Computed values

Formula; Case; Functional; Remark; C_Q (e²qQ/h) of ¹⁷O [MHz]; ηQ
InGaZnO4 in the amorphous state; "O atom (bonded to 1 In, 1 Ga and 1 Zn; 3.83 Å from the defect) at an O vacancy (charge +2; the missing O was bonded to 2 Ga and 1 Zn; nearest metals Ga at 2.3 Å, Zn at 2.4 Å, Ga at 2.4 Å, Ga at 3.1 Å and In at 3.5 Å)"; r²SCAN; "such values missed their lab check; a learned potential made the glass"; 5.26; 0.76